We ran PBEsol ΔSCF on r2SCAN+rVV10 geometries on a C atom (in C9H17N2O3Zr; bonded to H, 2 C and Zr; one of 5 alike) of the adsorbed product of the step O-Zr(C5H5)(NMe2)2* + O3 → O-Zr(C5H5)(NMe2)(NMeCH2-OOOH)* (earlier: ZrCp(NMe2)3 binds at O-H and loses NMe2 as HNMe2) on OH-terminated α-cristobalite SiO$_2$(101) bearing 4.9 single Si–OH groups per square nanometer (θ = 0.61 nm⁻²) (remark: its lab check passed, but had no case like this; the product may have lower forms) and found that its C 1s core-level binding energy (CLBE, from the surface's pre-adsorption vacuum level, aligned to one measured peak) is 290.50 eV.
We ran PBEsol ΔSCF on r2SCAN+rVV10 geometries on a C atom (in C7H9; bonded to 3 H and C) of the adsorbed product of the step Ru(EtCp)2 → Ru(EtCp)* + EtCp* on (2×2)-O_hcp/Ru(0001) at θ_O = 0.25 (θ = 0.99 nm⁻²) (remark: its lab check passed, but had no case like this; the product may have lower forms; the hole is probably overscreened in this small cell) and found that its E$_B$(C 1s) (E$_F$ = 0, calibrated to one experimental line) is 285.22 eV.
We ran RPBE ΔSCF on r2SCAN+rVV10 geometries on a C atom (in CH3; bonded to 3 H, and to 3 Mo of the surface; one of 2 alike) of the adsorbed product of the step AlMe2* → AlMe* + Me* (earlier: AlMe3 monomer dissociates at its bond to Me) on bare Mo(110) slab (θ = 0.89 nm⁻²) (remark: its lab check passed, but had no case like this; the product may have lower forms) and found that its E$_B$(C 1s) (E$_F$ = 0, calibrated to one experimental line) is 284.23 eV.
When a C atom (in C12H14Hf; bonded to 3 C and Hf; C-C 1.41 to 1.49 Å, C-Hf 2.61 Å) of the adsorbed product of the step O-H* + O-Hf(MeCp)2(OMe)* → (O)2Hf(MeCp)2* + MeOH (earlier: Hf(MeCp)2Me(OMe) binds at O-H and loses Me as CH4) on hydroxylated ($\bar{1}$11) surface of monoclinic HfO$_2$ with 2.3 terminal and 2.3 bridging OH groups per nm² (θ = 0.76 nm⁻²) is calculated with HSE06 ΔSCF on r2SCAN+rVV10 geometries (remark: its lab check passed, but had no case like this; the product may have lower forms), the C 1s core-level binding energy (CLBE, from the surface's pre-adsorption vacuum level, aligned to one measured peak) is 290.22 eV.
When a C atom (bonded to 3 H and Ga, and to Al of the surface) of intact adsorbed GaMe3 on amorphous Al$_2$O$_3$ bearing 7.2 fluorine atoms per square nanometer (θ = 0.90 nm⁻²) is calculated with HSE06 ΔSCF on r2SCAN+rVV10 geometries (remark: its lab check passed, but had no case like this; one small patch, and a learned potential made the glass; the surface is metastable, as it has a lower form; at best metastable, as a reacted form is lower; a bond of the surface opens), the C 1s core-level binding energy (CLBE, from the surface's pre-adsorption vacuum level, aligned to one measured peak) is 290.77 eV.